Simulation summary

Q: What does DFT-PBEsol give for the (11-20) surface plane of As1 Cd1 P1 Sn1 (R3m, rhombohedral) (8.5 Å film)?
A: The γ_surf is 0.44 J/m^2.

Q: What does DFT-PBE give for the (010) surface plane of orthorhombic magnesium silicon nitride (16.2 Å film)?
A: The mean nearest-neighbor separation is 1.815 Å, the film thickness (nucleus to nucleus) is 15.01 Å and the shortest nearest-neighbor distance is 1.647 Å.